{"compound": "Sr2Ca(PO4)2", "space_group": "R-3m", "method": "r2SCAN", "density [g/cm³]": 4.18, "energy above competing phases [meV/atom]": 14, "cohesive energy [eV/atom]": 5.85}
{"compound": "manganese(III) arsenate", "space_group": "No. 14", "method": "r²SCAN+U", "density [g/cm³]": 4.46, "energy above competing phases [meV/atom]": -3}
{"compound": "nickel tellurite", "space_group": "No. 62", "method": "r²SCAN+U", "density [g/cm³]": 6.63, "energy above competing phases [meV/atom]": 44}
{"compound": "WAl", "space_group": "P4/nmm", "method": "r2SCAN", "density [g/cm³]": 11.41, "energy above competing phases [meV/atom]": 27, "cohesive energy [eV/atom]": 5.90, "states at Fermi level [per eV per atom]": 0.40}
{"compound": "CoRu₇", "space_group": "No. 187", "method": "r2SCAN", "density [g/cm³]": 12.08, "energy above competing phases [meV/atom]": 79, "cohesive energy [eV/atom]": 6.02, "states at Fermi level [per eV per atom]": 0.96}
{"compound": "Y₃Ni₂Zn₉", "space_group": "No. 71", "method": "r2SCAN", "density [g/cm³]": 6.89, "energy above competing phases [meV/atom]": 35, "cohesive energy [eV/atom]": 2.87, "states at Fermi level [per eV per atom]": 0.59}
{"compound": "hexagonal Mn3Ge", "space_group": "P63/mmc", "method": "r2SCAN", "density [g/cm³]": 7.22, "energy above competing phases [meV/atom]": 36, "cohesive energy [eV/atom]": 3.51, "states at Fermi level [per eV per atom]": 0.59}
{"compound": "PbSnTe2", "space_group": "P4/mmm", "method": "r²SCAN+rVV10", "density [g/cm³]": 7.31, "energy above competing phases [meV/atom]": 8, "cohesive energy [eV/atom]": 3.27}
{"compound": "Ba₃RuO₆", "space_group": "No. 14", "method": "r2SCAN", "density [g/cm³]": 6.05, "energy above competing phases [meV/atom]": 57, "cohesive energy [eV/atom]": 5.19}
{"compound": "NaCu₃F₇", "space_group": "No. 15", "method": "r²SCAN+U", "density [g/cm³]": 4.42, "energy above competing phases [meV/atom]": 5}
{"compound": "CdZnMnTe₃", "space_group": "No. 44", "method": "r²SCAN+rVV10", "density [g/cm³]": 5.48, "energy above competing phases [meV/atom]": 18, "cohesive energy [eV/atom]": 2.85}
{"compound": "indium oxyhydroxide", "space_group": "No. 31", "method": "r2SCAN", "density [g/cm³]": 6.12, "energy above competing phases [meV/atom]": -3, "cohesive energy [eV/atom]": 4.16, "observed": "density 6.25 g/cm³ (X-ray density)"}